Simulation summary

When indium(I) selenide (space group No. 164) is calculated with vdW-DF-cx, the lowest ω$_{opt}$(Γ) (< 0 if imaginary) is 84.35 cm⁻¹. We ran PET-OMAD-S+D3(BJ) (machine-learned potential) on Zr$_2$SnS$_5$Se (space group No. 156) (3 GPa) and found that its lowest ω$_{opt}$(Γ) (< 0 if imaginary) is 41.37 cm⁻¹. We ran MACE-MPA-0+D3(BJ) (machine-learned potential) on Sn3GeS2Se6 (space group P3m1) (-1.6% biaxial strain in the (0001) plane) and found that its lowest ω$_{opt}$(Γ) (< 0 if imaginary) is 15.64 cm⁻¹. We ran r2SCAN on GaAlNP (space group No. 160) (biaxial ε$_∥$ = +1%, (0001) plane) and found that its lowest ω$_{opt}$(Γ) (< 0 if imaginary) is 133.3 cm⁻¹.